Calculated properties

The removal of one surface atom as Al(g) on N-covered Al(100) at a coverage of 18.9 N atoms/nm², starting from the clean surface (1.27 nm² slab cell) was studied in RPBE//r2SCAN+rVV10 (remark: not checked against measurements; a rebuilt layer, which a real surface needn't reach; an upper bound), where its minimum removal energy over the sites sampled, any ligands coming from the surface equals 3.30 eV.

Within r2SCAN on r2SCAN+rVV10 geometries, the reaction Si-N + H2S → Si-SH + H-N of one molecule with one Si-N bond in amorphous SiOCN containing 11 atomic percent hydrogen (modeled as Si$_{40}$O$_{40}$N$_{18}$C$_{10}$H$_{14}$) (lowest among the bonds of this kind examined) (remark: barely checked against measurements; the glass is a bond-switching model; probably about 0.2 eV too low, to judge by coupled cluster on molecules; the attacked bond doesn't fully break) is found to have an E$_{TS}$ (vs. free gas + empty glass) of 0.47 eV.

A surface Ti atom (bonded to 5 N, and to I of the adsorbate; 0.1 Å below the adsorbate-free surface's top heavy atom; one of 2 alike) beside the adsorbed product of the step SiH2I2 → SiH2I* + I* on bare TiN(100) (coverage 0.86 per nm²) was studied in r2SCAN+rVV10 (remark: the program warned about the relaxation's electronic state; the product may have lower forms), where its minimum Ti–N bond length equals 2.07 Å, its max. Ti-N bond distance equals 2.13 Å and its Ti–I bond length to the adsorbate equals 3.01 Å.

the reaction H2O* + O* → 2 OH* on Si-terminated NbSi2(10-12) precovered with 13.7 O per nm² (slab cell with a surface area of 1.53 nm²) was studied in harmonic transition-state theory on r2SCAN+rVV10//rev-vdW-DF2 (remark: the same calculation in rev-vdW-DF2 missed its lab check on clean surfaces' barriers; the surface itself rearranges; the layer rearranges into a lower form than its reference; the layer rearranges into a higher form than its reference, and a lower one may exist; the layer has a lower arrangement that the search missed; may include a further rebuilding of the surface; the barrier may be too low, as DFT didn't follow the whole path), where its log10 of the forward rate constant in s⁻¹ at 200 °C, per site at unit coverages equals 13.0, its log10 of the forward rate constant in s⁻¹ at 300 °C, per site at unit coverages equals 13.0 and its log10 of the forward rate constant in s⁻¹ at 400 °C, per site at unit coverages equals 13.0.

Within transition-state theory on RPBE with r2SCAN+rVV10's prefactor, the isolated Ti adatom on Mg(0001) at an A step (square microfacet) (remark: the same calculation in r2SCAN+rVV10 missed its lab check on barriers; the adatom is metastable, as it's lower once it enters or rearranges the surface) is found to have a rate constant k(25 °C) per path for descent of the step by hopping of 2300 s⁻¹, a rate constant k(100 °C) per path for descent of the step by hopping of 150000 s⁻¹, a rate constant k(250 °C) per path for descent of the step by hopping of 1.8e+07 s⁻¹ and a rate constant k(400 °C) per path for descent of the step by hopping of 2.6e+08 s⁻¹.

single W atom on S-deficient freestanding monolayer 1T-TiS$_2$, one S atom removed from the top surface was studied in rev-vdW-DF2 on r2SCAN+rVV10 geometries (remark: not checked against measurements; a lower path may be missing; a trap on the path costs more to leave; assumes that the spin changes freely), where its ΔE‡ for downward passage through the sheet, relative to the landing site on the upper face equals 0.64 eV and its E$_a$ for penetration of the sheet from below, from the landing site equals 1.13 eV.

Within PBEsol at r2SCAN's lattice, Al on Zn's site next to Mg on Zn's site in wurtzite ZnO (P63mc) (charge +1, Cs symmetry, local vibrational mode: the 2nd highest of 9) (remark: its lab check passed, but had no case like this) is found to have an ω$_{harm}$ of 669 cm^-1.

interstitial O near the interface of Si2N2O on Si(001) (0.3 Å into the Si from interface 2, bonded to 2 Si at charge 0, bonded to 2 Si at charge -2) was studied in hybrid DFT (HSE06) (remark: one site in one model; a metastable level; its rebonding leaves an atom further out short of a bond; the defect moves or rebonds away from this site; this method missed its lab check; includes rebonding), where its ε$_{vert}$(-1→-2) − E$_V$(Si) equals 0.81 eV, its structural relaxation energy after vertical charging, q = -1 to q = -2 equals 0.37 eV and its 1D configuration coordinate offset ΔQ, charge states -1/-2 equals 2.2 amu^½ Å.

outward hopping of F atoms at the TiSi(210) surface with Si/Ti termination (axes b < c < a, the most weakly bound atom of an adsorbed layer of 10.3 F atoms/nm² (10 per cell), with the others left on the surface, from its most stable site 2.15 to 4.3 Å deep to that up to 2.15 Å deep) was studied in rev-vdW-DF2 (remark: not checked against measurements; not the effective barrier, as the route passes a lower minimum that would trap the atom), where its saddle-point energy relative to the initial site, ZPE not included equals 0.82 eV.

A Si atom (in SiH2; bonded to 2 H, and to N of the surface) of reacted SiH3Cl (split into SiH2 (on N and Ta), H (on Ta) and Cl (on Ta)) on adsorbate-free cubic-phase TaN(100) with structural distortion (surface concentration Γ = 0.65 nm⁻²) was studied in r2SCAN ΔSCF on r2SCAN+rVV10 geometries (remark: not checked against measurements; the thin slab distorts; the surface is metastable, as it has a lower form; the slab is probably too thin, so it may be 0.4 eV off; other products may be lower), where its Si 2p3/2 CLS (reference: Si bonded to 3 H and Cl in SiH$_3$Cl gas, WF of the adsorbate-free surface added) equals -4.23 eV, its initial-state part of the Si 2p3/2 shift (relative to Si bonded to 3 H and Cl in gaseous SiH3Cl, after adding the adsorbate-free surface's work function) equals -1.19 eV and its final-state (screening) part of the Si 2p3/2 shift (relative to Si bonded to 3 H and Cl in gaseous SiH3Cl, after adding the adsorbate-free surface's work function) equals -3.04 eV.

the aqueous equilibrium [Mo(H2O)6]³⁺ + C2H3O2⁻ ⇌ [Mo(C2H3O2)(H2O)5]²⁺ + H2O (ligand, in any protonation state: acetate) was studied in ωB97M-V/SMD//B3LYP-D4 with no outer waters (remark: this method missed its lab check; the method's mean absolute error on like measurements is 9.3 log units), where its binding constant expressed as log10 K at 25 °C equals 13.6 and its ΔG°_rxn(25 °C) equals -77.8 kJ/mol.

The band of the bend of CH bonded to two C and three Mo (mixed with the bend of CH bonded to two C and two Mo; bend of CH bonded to two C, Mo and Pt; the highest in wavenumber of 4 such; 4 modes per cell) at the reacting site after the step Pt(MeCp)Me3 → Pt(MeCp)Me2* + Me* on bare Mo(110) (1.1 nm² cell) was studied in rev-vdW-DF2 (remark: such values missed their lab check in r2SCAN+rVV10; other bonds also changed, which the equation doesn't show; the product may have lower forms), where its intensity-weighted mean harmonic frequency equals 1138 cm^-1.

Within r2SCAN on HSE06 geometries, a mercury atom occupying a magnesium lattice site (Hg$_{\mathrm{Mg}}$) in MgO (charge -1, spin 1/2, about Oh symmetry, nucleus: Mg with 6 O at 1.93 to 2.13 Å, 4.29 Å from the atom with the most spin, mean of 6 alike) (remark: the isotropic part lacks core polarization) is found to have an A$_{iso}$(²⁵Mg) of -6.56 MHz and a ²⁵Mg axial hyperfine parameter b (A∥ = a + 2b) of -0.34 MHz.

gaseous Fe(CO)4(NMe3)⁺ (doublet, cation of: tetracarbonyl(trimethylamine)iron) was studied in ωB97X-D3(BJ), where its E$_{ZPE}$ equals 4.312 eV.

A palladium atom occupying a tantalum lattice site (Pd$_{\mathrm{Ta}}$) in ferroelectric LiTaO$_3$ (R3c) was studied in r2SCAN with HSE06 band edges (remark: less sure for a partly filled d or f shell; the host's gap is unsure), where its trap level E$_t$ − E$_v$ (4−/3−) equals 4.83 eV and its trap depth E$_c$ − E$_t$ (4−/3−) equals 0.61 eV.

Within DFT (r2SCAN), Cd impurity at the (11$\bar{2}$1) symmetric tilt boundary with [1$\bar{1}$00] tilt axis in hexagonal close-packed Ti (replacing the most tightly squeezed titanium atom, one solute atom for every 0.74 nm²) (remark: this method missed its lab check) is found to have an E$_{seg}$ relative to a substitutional site in bulk Ti (negative if bound) of 0.08 eV.

A Ga atom (bonded to 6 O; to 5 O without the defect; 2.48 Å from the defect) at an O vacancy holding two H (charge +2; as one H on metal and a hydroxyl; the missing O was bonded to 2 In and 2 Ga; nearest metals Ga at 1.9 Å, Ga at 2.4 Å, In at 2.5 Å, In at 3.0 Å and In at 3.4 Å) in amorphous In-Ga-Zn oxide (In:Ga:Zn = 2:3:1) was studied in DFT (r2SCAN) (remark: not checked against measurements; a learned potential made the glass; without the cell's charged background, about 0.2 eV higher per unit of positive charge; with the core hole its sign may differ), where its initial-state Ga 1s binding energy relative to the average for gallium in the defect-free film equals 0.27 eV and its Ga 1s binding energy shift without final-state effects, relative to the same atom in the absence of the defect equals 0.51 eV.

Within r2SCAN+rVV10, a freestanding Hf$_{0.5}$Zr$_{0.5}$O$_2$ membrane with (010) faces and 4 cation layers, derived from the polar oIII polymorph (Pca2_1) (P along c, Hf and Zr ordered on alternate planes, F substituted for 2 O per 27 Å² on each face, 2 F per O removed) (remark: not checked against measurements; it may have no barrier to the lower form; only metastable) is found to have a tensile surface stress along the 5.06 Å in-plane lattice vector (compression negative) of 0.39 N/m, a transverse surface stress (90° to the 5.06 Å cell axis, tensile > 0) of 1.51 N/m and a shear surface stress abs(f$_{12}$) (axis 1 along the 5.06 Å lattice vector) of 0.18 N/m.

In on Hf's site next to interstitial Cu in monoclinic HfO2 (P21/c) (charge -1, spin 1/2, about C1 symmetry, nucleus: O with 4 Hf at 2.09 to 2.30 Å and 1 Cu at 2.27 Å, 2.27 Å from the atom with the most spin) was studied in hybrid DFT (HSE06) (remark: this charge is never the stable one), where its spin-up minus spin-down p occupation in the atom's PAW sphere equals 0.043 electrons.

Within a collision-limit estimate on CCSD(T)//PBE0-D3(BJ) with Lindemann falloff, the gas-phase reaction Sc(Me-amd)Cp2 → ScCp2 + Me-amd (Me-amd: N,N'-dimethylacetamidinate) (remark: not checked against measurements; the program warned about an electronic state) is found to have a log10 of the upper-bound first-order rate constant (s⁻¹) at 300 °C under 100 Pa of N$_2$ of -21.3.

The lithium–silicon complex (Li$_{\mathrm{Ga}}$–Si$_{\mathrm{Ga}}$) in beta-Ga$_2$O$_3$ (most favourable atomic arrangement for each defect charge) was studied in DFT (r2SCAN) (remark: not checked against measurements), where its trap level E$_t$ − E$_v$ (0/+) equals 0.27 eV, its pressure coefficient of the energy separation from the VBM up to the (+1/0) level equals -4 meV/GPa and its ∂(E$_{CBM}$ − ε(+1/0))/∂P equals 49 meV/GPa.

Within HSE06 on r2SCAN geometries, an O atom (bonded to 1 In and 3 Zn; 3.10 Å from the defect) at an O vacancy with one H 2.8 Å away (charge -1; as H on metal; the missing O was bonded to 1 In, 1 Ga and 2 Zn; the metals nearest to the vacant site are Ga at 1.5 Å, In at 1.8 Å, Zn at 2.7 Å, Zn at 2.9 Å and Zn at 3.0 Å) in a-InGaZnO (In:Ga:Zn = 3:1:2) (remark: such values missed their lab check; a learned potential made the glass; it may ionize in a larger cell; metals trap two of the electrons, and in HSE06 such forms are almost never as stable as charge +1) is found to have an oxygen-17 quadrupolar coupling C_Q of 4.88 MHz.

Within rev-vdW-DF2, an ordered monolayer of the alcohol C10H5F17O (R-OH → RO* + H*, R = 1H,1H,2H,2H-perfluorodecyl, H* on a surface anion) on rutile SnO$_2$, clean (110) surface (surface density 1.86 molecules per nm², 2 in each cell) (remark: this kind of calculation missed its lab check; sensitive to the slab's thickness) is found to have a film thickness from the topmost atom of the uncoated substrate to the topmost atom of the monolayer, ignoring hydrogen of 8.0 Å.

Within DFT (r2SCAN), interstitial O near the a-HfO$_2$/a-Al$_2$O$_3$ interface (0.9 Å into the amorphous HfO2 from interface 1, bonded to 1 Hf + 1 O at charge +2, bonded to 2 Al + 1 Hf at charge -2) (remark: one site in one model; includes a wider rearrangement of the stack; not converged with the cell's size; its depth differs with its charge; the same calculation in HSE06 missed its lab check) is found to have a U_eff (q = 0) of 0.20 eV and a U_eff (q = -1) of -0.41 eV.

Fe on Ga's site near the interface of amorphous Al2O3 on amorphous InGaZnO4 (0.4 Å into the amorphous InGaZnO4 from interface 2, at a site bonded to 5 O) was studied in TASK (remark: one site in one model; the glass itself may hold the carrier), where its defect level (+1/0) above E$_V$ of a-InGaZnO$_4$ equals 0.49 eV.

the aqueous equilibrium [Bi(C6H4O2)(H2O)3]⁺ ⇌ [Bi(C6H4O2)(OH)(H2O)2] + H⁺ (ligand, in any protonation state: catecholate) was studied in DLPNO-CCSD(T)/CBS//B3LYP-D4 plus ωB97M-V/SMD solvation with no outer waters and a literature proton hydration energy (remark: the same calculation in ωB97M-V/SMD missed its lab check; the method's mean absolute error on like measurements is 4.4 log units), where its −log K$_a$ at 25 °C equals 2.6.

Within DD-RSH-CAM, an iron atom occupying an indium lattice site (Fe$_{\mathrm{In}}$) in InAlP$_2$ (P$\bar{4}$m2) (remark: this method missed its lab check on levels) is found to have a 0–0 transition energy for electron capture starting from charge state 0 of 1.53 eV, a lattice relaxation energy for electron capture by the 0 charge state of 0.19 eV, an average vibrational quantum for electron capture by a centre of charge 0 of 42 meV, a lower-bound Huang-Rhys factor for capture of an electron by the defect with charge 0 of 4.4, a classical ΔE$_b$ for nonradiative electron capture at charge 0 of 2.43 eV and an emission peak energy for radiative electron capture in charge state 0 of 1.34 eV.

a freestanding Hf$_{0.5}$Zr$_{0.5}$O$_2$ membrane with (001) faces and 6 cation layers, derived from the monoclinic P21/c polymorph (Hf and Zr in alternate planes, 2×1 cell, bare, doped with 1 Ti for Hf per 53 Å² cell, dopants in the outermost cation layer at the face with the lower vacuum level before doping) was studied in one-shot HSE06 on r2SCAN+rVV10 orbitals and geometries (remark: the same calculation in r2SCAN+rVV10 missed its lab check; includes a lasting rearrangement of the host), where its Ti segregation energy relative to the film centre (negative if favourable) equals -0.960 eV per Ti.

An O atom (bonded to 4 Zn at 1.92 to 2.02 Å) in amorphous In-Zn oxide (In:Zn = 1:5) (defect-free, quenched sample 5) was studied in r2SCAN with semicore states (remark: such values missed their lab check; a learned potential made the glass), where its oxygen-17 quadrupolar coupling C_Q equals 1.53 MHz.

Within HSE06 ΔSCF on r2SCAN+rVV10 geometries, a surface Ga atom (bonded to 3 O, and to N of the adsorbate; 1.1 Å below the adsorbate-free surface's top heavy atom) beside the adsorbed product of the step O-Zr(C5H5)(NMe2)2* + H2O → O-Zr(C5H5)(NMe2)(OH)* + HNMe2 (earlier: ZrCp(NMe2)3 binds at O-H and loses NMe2 as HNMe2) on a-InGaZnO$_4$ (6.9 OH/nm²) (surface concentration Γ = 0.86 nm⁻²) (remark: its lab check passed, but had no case like this; one small patch, and a learned potential made the glass; the surface is metastable, as it has a lower form; the product may have lower forms) is found to have a binding energy offset of the gallium 2p3/2 photoemission peak from the substrate's own peak of 0.21 eV.

Within DLPNO-CCSD(T)/CBS//B3LYP-D4 plus ωB97M-V/SMD solvation, the scission of the Si-N bond of Si(NH$_2$)$_2$(OH)-NHSiH$_3$ (a Si3N4 model cluster) by HF$_2$⁻ in aqueous solution (no added explicit water, 1 mol L⁻¹ etchant, associative reaction path) (remark: this method missed its lab check; the change with temperature is unreliable; probably overstates the barrier, as another protonated group would leave first; with so few waters the barrier may be far off; ωB97M-V's Si-N barriers are far below those from measured etch rates) is found to have a log10 of the pseudo-first-order Eyring rate constant per bond in s⁻¹ at 80 °C and 1 mol/L etchant of 2.2.

Within DFT (r2SCAN), V_O with NH added, near the amorphous HfO$_2$/amorphous SiO$_2$ interface (5.5 Å into the a-SiO$_2$ from interface 1) (remark: one site in one model; the same calculation in HSE06 missed its lab check) is found to have a defect level (+1/0) above E$_V$ of a-HfO$_2$ of 0.13 eV.